Simulation summary

CuSiAsSe (R3m)
functional: TPSS
density of states within about 0.2 eV of the Fermi energy: 0.095 states/eV per atom

ordered Zr2NTe0.5Se0.5 (P-6m2)
functional: TPSS
density of states within about 0.2 eV of the Fermi energy: 0.428 states/eV per atom

MoP (P-6m2), +2.25% shear strain between [11-20] and [1-100]
functional: r2SCAN
density of states within about 0.2 eV of the Fermi energy: 0.378 states/eV per atom
Fermi velocity averaged over the Fermi surface: 6.316 10⁵ m/s
Drude ħω_p (rms average over x, y and z): 5.484 eV
ρ_0λ averaged over transport directions: 11.45 10⁻¹⁶ Ω m²
strain energy per atom: 2.729 meV per atom
shear stress τ: 2.678 GPa

ScHfZnSn (P4mm)
functional: r2SCAN
density of states within about 0.2 eV of the Fermi energy: 0.933 states/eV per atom
Fermi velocity averaged over the Fermi surface: 2.713 10⁵ m/s
Drude ħω_p (rms average over x, y and z): 4.018 eV
ħω_p,ab: 4.357 eV
intraband plasma energy for polarisation parallel to the c axis: 3.234 eV
ρ_0λ averaged over transport directions: 12.92 10⁻¹⁶ Ω m²